First-principles data

## Sc3Al3N2O6 (C2/m)
r2SCAN results
V/N: 10.8 Å^3/atom

## monoclinic CaSbO$_2$Cl (P2$_1$/m, No. 11), (001) plane strained biaxially by +1%
evGW@r2SCAN results
calculated direct band gap: 6.087 eV

## trigonal Na$_2$ThAs$_2$ (P$\bar{3}$m1, No. 164)
PET-OMat-S (machine-learned potential) results
V/N: 26.8 Å^3/atom

## trigonal Sc$_3$InAl$_2$N$_6$ (P3m1, No. 156)
PET-OMAD-S (machine-learned potential) results
min. optical phonon freq. at Γ (imag. as negative): 90.74 1/cm
mean κ$_{lat}$ (T = 300 K): 9.173 W/(m·K)
lattice contribution to the thermal conductivity normal to the c axis at room temperature: 9.803 W/(m·K)
κ$_L$,c(300 K): 7.912 W/(m·K)
average lattice thermal conductivity of the isotopically pure crystal at room temperature: 9.178 W/(m·K)

## trigonal TlBiCl$_6$ (P312, No. 149)
HSE06+D3 results
min. optical phonon freq. at Γ (imag. as negative): 36.53 1/cm

## rhombohedral Al$_6$Si$_5$ (R$\bar{3}$c, No. 167)
HSE06 results
calculated band gap: 0.99 eV

## rhombohedral BaNiCu$_2$ (R$\bar{3}$m, No. 166)
SevenNet-0 (machine-learned potential) results
V/N: 21.1 Å^3/atom

## rhombohedral InAl$_5$N$_4$P$_2$ (R3, No. 146)
PBEsol results
Debye temperature from elastic constants: 509.2 K

## orthorhombic HfZrO$_4$ (Pmmn, No. 59), +1.5% shear deformation between [010] and [100]
PBEsol results
min. optical phonon freq. at Γ (imag. as negative): 37.40 1/cm
mean κ$_{lat}$ (T = 300 K): 3.378 W/(m·K)
average lattice thermal conductivity of the isotopically pure crystal at room temperature: 3.382 W/(m·K)

## trigonal MgHg$_3$S$_4$ (P3m1, No. 156)
LDA results
V/N: 23.9 Å^3/atom

## hexagonal Zr$_2$Cd (P6$_3$/mmc, No. 194)
PBEsol results
ρλ product along [001]: 9.682 10⁻¹⁶ Ω m²

## Fe6Al3V2Si (Cmmm)
MACE-MPA-0 (machine-learned potential) results
heat of formation: -0.41 eV atom⁻¹